When a Mn-for-Ni substitution in NiAl [Pm-3m] (rich limits set by the pure elements or spontaneous vacancies, ignoring other compounds) is calculated with optB86b-vdW on r2SCAN geometries (remark: not checked against measurements), the heat of solution of bulk manganese at the Ni-rich limit is 1.25 eV and the heat of solution of bulk manganese at the Al-rich limit is 0.19 eV. We ran PBEsol on HSE06 geometries on interstitial N in monoclinic ZrO2 [P21/c] (charge -2, spin 1/2, about C1 symmetry, nucleus: O with 3 Zr at 2.04 to 2.15 Å, 2.51 Å from the atom with the most spin) (remark: this charge is never the stable one; the sign means little, as η is near 1) and found that its nuclear quadrupole coupling constant of ¹⁷O is -0.91 MHz. When the gas-phase dissociation GeCl3(NEt2)⁻ → GeCl3 + NEt2⁻ is calculated with ωB97M-V//ωB97X-D3(BJ) (remark: not checked against measurements), the ΔE of dissociation at 0 K is 3.77 eV. When an O atom (bonded to 3 In; to 4 In without the defect; 3.59 Å from the defect) at an O vacancy (charge 0; the missing O was bonded to 3 In; nearest metals In at 1.3 Å, In at 1.9 Å, In at 2.5 Å, In at 3.6 Å and In at 3.6 Å) in amorphous 10:1:1 indium-gallium-zinc oxide is calculated with HSE06 on r2SCAN geometries (remark: such values missed their lab check; a learned potential made the glass; includes a lasting rearrangement of the glass), the ¹⁷O quadrupolar coupling constant C_Q is 4.96 MHz. We ran r2SCAN-D4//ωB97X-D3(BJ) on dissociative electron ionization of gaseous FeI2(CO)3 to CO, rearranged FeI2(CO)2⁺ and 2e⁻ (remark: not checked against measurements; a ground state's spin is unsure) and found that its thermochemical onset at 0 K is 9.49 eV. We ran RPBE//rev-vdW-DF2 on Si-terminated PtSi(011) slab (axes b < a < c) carrying adsorbed CH3CCH (remark: the same calculation in rev-vdW-DF2 missed its lab check) and found that its energy of adsorption (negative = exothermic) is -1.69 eV and its ΔEf [CH4(g)/H2(g) reference] is 3.28 eV. We ran rev-vdW-DF2 on the fragmentation of adsorbed Al(C2H5)2(CH3) into Al(C2H5)2 and CH3 adspecies on Al-terminated Al3Ti(110) (remark: this method puts whole depositions too far uphill) and found that its reaction energy with each species adsorbed separately is -0.10 eV. We ran r2SCAN-D4//ωB97X-D3(BJ) on the gas-phase dissociative ionization e⁻ + ZrF4(OMe2) → ZrF3(OMe2)⁺ + F + 2 e⁻ (remark: not checked against measurements) and found that its thermochemical onset at 0 K is 12.50 eV.